Simulation summary

| Compound | Space group | Case | Theory | Remark | Result |
|---|---|---|---|---|---|
| titanium disilicide (TiSi2) | Fddd, #70 | randomly placed interstitial O atoms, 11.9 per 100 lattice sites | LDA on PBEsol geometries | the interstitials may not be on their most stable site; not fully relaxed | density of states at the Fermi level 0.36 states/(eV atom) |
| gas-phase addition reaction of MoOCl3 with H2O giving Mo(OH)2Cl3 | - | - | CCSD(T)//ωB97X-D3(BJ) | not checked against measurements; its basis overbinds saddles with such heavy atoms, so the barrier is probably too low | activation enthalpy at 298 K (from separated reactants, doublet path) 87.1 kJ/mol |
| α-AlF3(01-12) decorated with a single added AlF3 unit | - | reaction Al(PMe3)* + 3 F* → AlF3(PMe3)(g) at the added Al atom (originally bonded to 5 F), 1.92 nm² cell | RPBE//r2SCAN+rVV10 | not checked against measurements; a state may be metastable | desorption energy of the etch product 0.80 eV |
| asymmetric 10.9° tilt grain boundary about [0001], (1 -2 1 0)/(1 -3 2 0) in hcp Ru | - | - | r2SCAN + Landauer transport | this method missed its lab check; a lower structure may exist; a form of nearly equal energy has another resistance | specific resistance 0.352 fΩ m²; mean electron reflection probability (incident from the (1 -2 1 0) grain) 33.2 %; mean electron reflection probability (incident from the (1 -3 2 0) grain) 34.8 %; Landauer conductance per area 0.9648 ×10¹⁵ S/m² |